| Formula | Functional | C–C distance at the transition state (breaking bond) [angstrom] | Absolute value of the transition-state imaginary frequency, frozen slab [cm-1] | q_ads(TS), net Bader charge [e] | ZPE difference between transition state and initial state [eV] |
|---|---|---|---|---|---|
| the reaction cyclo[C(CH2)CCCHCH]* → CH2C(C)CHCHC* on Sc/Si-terminated ScSi(010) (axes c < a < b) | rev-vdW-DF2 | 2.28 | 304 | -2.93 | -0.08 |